DFT results

[r²SCAN] Na₂Ca₂ReO₆ (space group #12): m_h* along a = 4.5 m_0
[r²SCAN+rVV10 shifted to the HSE06 gap] Na₂LiNp₃Se₆ (space group #12): refractive index (589 nm, nearly ⊥ ab plane) = 2.51, refractive index for 589 nm light polarised at an angle of 44° to the a-axis = 3.38, 589 nm refractive index along an indicatrix axis inclined at 45° to b = 3.36
[r²SCAN] BaMg₂Ag₄Zn (space group #166): L* (CIELAB colour) = 85, CIELAB a* = 8, yellowness (b*) = -4, CIE 1976 a,b chroma = 9
[r²SCAN+SOC] Cs₂LiTlBr₆ (space group #225): r2SCAN gap with SOC = 0.92 eV
[r²SCAN] V₂W₃ (space group #2): unscreened Drude ħω_p = 5.85 eV, smallest principal Drude plasma energy ħω_p = 5.38 eV, lowest-energy plasmon = 10.81 eV, Q_LSP (−ε′/ε″) at 633 nm = 0.04, solar absorptance at zero transmittance = 36 %, T_lum (film thickness 10 nm) = 19 %
[r²SCAN] SrBe(OH)₄ (space group #142): nearest-neighbour O–H distance = 0.96 angstrom, nearest-neighbour Be–O distance = 1.63 angstrom, nearest-neighbour Sr–O distance = 2.55 angstrom
[r²SCAN+SOC] UO2(NO3)2·6H2O (space group Cmc21): spin splitting of the valence band = 18 meV, α (VB spin splitting) = 0.08 eV Å, spin-splitting energy ΔE (CB) = 0.00 meV
[r²SCAN shifted to the HSE06 gap] Rb₃SrPu₂O₉ (space group #8): refractive index in the long-wavelength limit = 2.10, high-frequency dielectric constant = 4.41, n at 589 nm = 2.23, long-wavelength birefringence = 0.059, double refraction for 589 nm light = 0.072, direct optical absorption onset E_onset at 1 μm⁻¹ = 2.45 eV
[r²SCAN] Sr₂MgAg₄Zn₃ (space group #115): G = 14.5 GPa, Young's modulus E = 39.9 GPa, Poisson's coefficient ν = 0.38, density = 6.15 g/cm3, bulk modulus (K) = 52.5 GPa, universal anisotropy = 0.99
[r²SCAN] Li₂CaNpS₄ (space group #119): nearest-neighbour Np–S distance = 2.63 angstrom, nearest-neighbour Ca–S distance = 2.74 angstrom, nearest-neighbour Li–S distance = 2.74 angstrom
[r²SCAN+rVV10] C₂₀H₁₆Br₂CuN₈O₈ (space group #2): nearest-neighbour C–Br distance = 1.87 angstrom, nearest-neighbour Cu–N distance = 1.97 angstrom
[r²SCAN] Zr₆MnBi₂ (space group #189): largest on-site spin moment (sphere-integrated) = 3.02 μB